At the r²SCAN level, BiNi₃ in I4/mmm shows a mass density of 9.77 g/cm^3, a formation energy with respect to competing phases of 67 meV per atom, an atomisation energy per atom of 3.99 eV atom⁻¹ and a total density of states (TDOS) at EF of 0.91 per eV per atom. At the r²SCAN level, CsAu4 in Cmcm shows a mass density of 9.12 g/cm^3, a formation energy with respect to competing phases of 12 meV per atom, an atomisation energy per atom of 3.07 eV atom⁻¹ and a total density of states (TDOS) at EF of 0.25 per eV per atom. According to GGA-PBE, TaTiCrO₆ in P4₂nm has a formation energy per atom of -2.66 eV atom⁻¹. According to r2SCAN+rVV10, SnCs₄SeCl₄ in C2/m has a calculated band-gap energy of 1.75 eV. According to PBEsol+DMFT at 600 K, paramagnetic, Cs3NiO4 in P21/m (double counting: following, kelvin: 600) has a paramagnetic DMFT band gap of 0.0 eV, a mass enhancement m*/m from DFT+DMFT of 1.5, a γ_DMFT per f.u. of 63.9 mJ/(mol K²), a largest screened local moment along one axis from paramagnetic DMFT of 0.7 μB and a highest DMFT-calculated instantaneous local moment along the quantization axis of 1.42 μB. At the r²SCAN level, TiNiBi₂O₆ in Pc shows a calculated min. direct gap of 2.11 eV. At the r²SCAN level, Fe₃Ba₈N₈ in C2/m shows a maximum atomic magnetic moment μ_max of 2.59 μB, a saturation magnetization of 0.00 T, a magnitude of the spin polarization at the Fermi level of 0.0 % and an energy of the lowest non-ferromagnetic order relative to the ferromagnetic state of -18 meV per magnetic atom. According to r²SCAN, MoCr2Si6 in C222 has a V/N of 12.2 Å^3/atom. According to r²SCAN, Ir₆Mn₆Ta in Cmmm has a formation energy per atom of -0.48 eV atom⁻¹. At the HSE level, ScCuTe₂ in P3m1 shows a calculated band-gap energy of 0.87 eV. At the r2SCAN+U level, CrFeCu₂O₄ in R-3m shows a bulk elastic modulus of 169 GPa. According to r²SCAN, Au₃K₂ in R-3m has a formation energy per atom of -0.34 eV atom⁻¹. According to r²SCAN, NiVH₃ in Cmcm (treated as non-magnetic) has a mass density of 5.76 g/cm^3, an atomisation energy per atom of 3.35 eV atom⁻¹ and a total density of states (TDOS) at EF of 0.357 per eV per atom. According to HSE, ZrCdRbF₇ in Cmcm has a calculated min. direct gap of 7.54 eV. At the r²SCAN level, PtLu₂ in Pnma shows a total magnetic moment per atom of 0.00 μ_B/atom. At the r²SCAN level, RhNi₃MnLu in R3m shows a maximum atomic magnetic moment μ_max of 4.17 μB, a saturation magnetization of 0.85 T, a magnitude of the spin polarization at the Fermi level of 40 % and an energy of the lowest non-ferromagnetic order relative to the ferromagnetic state of 18 meV per magnetic atom.